PBE0-D3(BJ) predicts that gaseous NbF4I has a shortest Nb-F distance (centre to ligand) of 1.835 Å, a longest Nb-F distance (centre to ligand) of 1.861 Å, a Nb-I distance (centre to ligand) of 2.620 Å, an intrinsic atomic orbital charge on the central Nb of 1.91 e and a Bader charge on the central Nb of 2.85 e.